Calculated properties

At the r²SCAN level, the (111) surface of thortveitite-type Sc2Ge2O7 in C2/m shows a specific surface energy of 1.1 J/m2.
According to r²SCAN, Mg2SrSi2(102) surface in No. 139 has a specific surface energy of 0.8 J/m2.
According to r²SCAN, the (331) surface of ThAu2Sn in Fm-3m (remark: perhaps lowered by a distortion) has a specific surface energy of 0.9 J/m2.
According to r2SCAN+rVV10, TaLiI6(10-11) surface in No. 148 (remark: may be polar) has a specific surface energy of 0.2 J/m2.
At the r²SCAN level, Mg6Ca3Si5(20-23) surface in No. 176 shows a specific surface energy of 1.0 J/m2.
According to r²SCAN, Ni4O5(130) surface in No. 87 has a specific surface energy of 1.0 J/m2.
According to r²SCAN, the (11-20) surface of B7O3N5 in R3m has a specific surface energy of 2.0 J/m2.
According to r²SCAN, TiNiTe2(10-11) surface in No. 164 has a specific surface energy of 0.3 J/m2.
At the r2SCAN+rVV10 level, CuNaRb3SiAs3(10-11) surface in No. 174 (remark: may be polar) shows a specific surface energy of 0.4 J/m2.
At the r²SCAN level, the (20-1) surface of Bi8TiF6 in C2/m shows a specific surface energy of 0.1 J/m2.
According to r²SCAN, Mg2LaLi(113) surface in No. 131 (remark: perhaps lowered by a distortion) has a specific surface energy of 0.9 J/m2.
At the r²SCAN level, the (1-11) surface of Zr3TiO8 in P1 shows a specific surface energy of 1.3 J/m2.
At the PBEsol level, AuOs2Zr3Sb3(010) surface in No. 44 (remark: may be polar) shows a specific surface energy of 1.6 J/m2.
According to r²SCAN, the (115) surface of Pt5BeSi2 in P4/nmm has a specific surface energy of 1.5 J/m2.
According to r2SCAN+rVV10, the (21-1) surface of Bi2O5 in C2/c has a specific surface energy of 0.7 J/m2.
According to r²SCAN, the (114) surface of PdCu3Zn4 in I4/mmm has a specific surface energy of 1.3 J/m2.